DFT results

ordered Rb0.5Cs0.5Br in R-3m by evGW0@r²SCAN => calculated direct gap Eg,dir 7.384 eV
Cd6S3Se2Te in R3m by r2SCAN => calculated direct gap Eg,dir 0.325 eV
rock-salt SrO in Fm-3m, +0.8% biaxial strain in the (001) plane by PBEsol => calculated direct gap Eg,dir 3.233 eV [experiment: unstrained SrO (NaCl type, Fm-3m): smallest direct gap = 5.79 eV (single crystal, 2 K, direct gap at X point)]
BeCdO2 in I-42d, +2% uniaxial strain along [100] by WC => calculated direct gap Eg,dir 1.412 eV
In5SnSb3Te in P1, -2.4% uniaxial strain along [010] by HSE06 => calculated direct gap Eg,dir 0.234 eV
rutile PbO2 by HSE06 => calculated direct gap Eg,dir 0.488 eV
wurtzite ZnS in P63mc, -0.8% uniaxial strain along [11-20] by DD-RSH-CAM => calculated direct gap Eg,dir 3.993 eV [experiment: unstrained ZnS (2H, P63mc): band gap = 3.91 eV (2 K, gap at Gamma)]
In2GaAl3P6 in P-4m2 by M06-2X => calculated direct gap Eg,dir 4.455 eV